compound & space group & functional & result \\
\hline
Au$_{6}$Ca$_{2}$Sr & Immm & r2SCAN & nearest-neighbour Au–Au distance 2.77 angstrom; d$_{NN}$(Ca–Au) 3.00 angstrom; d$_{NN}$(Sr–Au) 3.14 angstrom \\
U$_{2}$CeK$_{2}$S$_{6}$ & C2/m & r2SCAN+rVV10 & d$_{NN}$(U–S) 2.76 angstrom; d$_{NN}$(Ce–S) 2.84 angstrom; d$_{NN}$(K–S) 3.21 angstrom \\
RhVP & Pnma & r2SCAN & d$_{NN}$(Rh–P) 2.28 angstrom; d$_{NN}$(V–P) 2.48 angstrom \\
C7H7ClN2 & Cc & r2SCAN+rVV10 & d$_{NN}$(H–N) 1.04 angstrom; d$_{NN}$(C–H) 1.08 angstrom; d$_{NN}$(C–N) 1.16 angstrom; nearest-neighbour C–C distance 1.38 angstrom; d$_{NN}$(H–Cl) 2.01 angstrom \\
Au$_{4}$Pd$_{3}$Zr & Immm & r2SCAN & d$_{NN}$(Zr–Pd) 2.80 angstrom; d$_{NN}$(Pd–Au) 2.83 angstrom; nearest-neighbour Au–Au distance 2.84 angstrom \\
GaNi$_{4}$Mn$_{3}$ & I4/mmm & r2SCAN & d$_{NN}$(Mn–Ni) 2.51 angstrom; d$_{NN}$(Ni–Ga) 2.51 angstrom \\
Sr2BiSnS5 & Cmc21 & r2SCAN+rVV10 & d$_{NN}$(Sn–S) 2.43 angstrom; d$_{NN}$(Bi–S) 2.59 angstrom; d$_{NN}$(Sr–S) 3.02 angstrom \\
ScAm3O6 & R-3 & r2SCAN & d$_{NN}$(Sc–O) 2.12 angstrom; d$_{NN}$(Am–O) 2.32 angstrom \\